DFT results

With r2SCAN+D3(BJ), we obtain for Ca2MgTeS2 [Immm, orthorhombic] a hole mass (harmonic mean over directions) of 0.432 m_e and a median energy of the optical transitions of 6.216 eV.
With r2SCAN+D3(BJ), we obtain for a sheet of HfZr3S8 [P2/m] (2 layers) a hole mass (harmonic mean over directions) of 0.284 m_e.
Calculations on Cd2Hg2ZnS5 [Cm, monoclinic] with SOGGA yield a hole mass (harmonic mean over directions) of 0.158 m_e.
With WC, we obtain for Cs2K2CdP2 [R-3m, rhombohedral] a hole mass (harmonic mean over directions) of 1.270 m_e.
Calculations on AuAlSeS [Cm, monoclinic] with HISS (remark: doubtful) yield a hole mass (harmonic mean over directions) of 0.546 m_e.
Calculations on Cs2LiAgBr2Cl2 [Pmm2, orthorhombic] with r²SCAN yield a hole mass (harmonic mean over directions) of 1.454 m_e and a median energy of the optical transitions of 9.598 eV.
With LDA, we obtain for BiSbIn2O6 [R3, rhombohedral] a hole mass (harmonic mean over directions) of 2.479 m_e.
With r²SCAN, we obtain for LuAlH5F [I4mm, tetragonal] (remark: doubtful) a hole mass (harmonic mean over directions) of 0.686 m_e.
With r²SCAN, we obtain for GaAl2PSb2 [Imm2, orthorhombic] a hole mass (harmonic mean over directions) of 0.195 m_e.
Calculations on SrAl2TiO6 [C2/c, monoclinic] with PBEsol (remark: doubtful) yield a hole mass (harmonic mean over directions) of 3.738 m_e.
Calculations on MgAcReO6 [P312, trigonal] with r²SCAN yield a hole mass (harmonic mean over directions) of 2.082 m_e.
Calculations on 2H-LiNbS2 with r²SCAN yield a hole mass (harmonic mean over directions) of 0.609 m_e.
With r2SCAN+rVV10, we obtain for a two-dimensional (2D) nanosheet of HfSnS4 [C2/c, monoclinic] (2L) a hole mass (harmonic mean over directions) of 0.637 m_e.
With r²SCAN, we obtain for CaPb4Te2Se3 [Cm] (remark: doubtful) a hole mass (harmonic mean over directions) of 0.394 m_e.
Calculations on CaMgP2TeSe5 [P1, triclinic] with r2SCAN+D3(BJ) yield a hole mass (harmonic mean over directions) of 0.995 m_e and an energy of mixing from CaMgP2Se6 and CaMgP2Te6 in the R3 structure of 7.058 meV/atom.
With rVV10, we obtain for Bi2IBr5 [P1, triclinic] (remark: doubtful) a hole mass (harmonic mean over directions) of 1.635 m_e.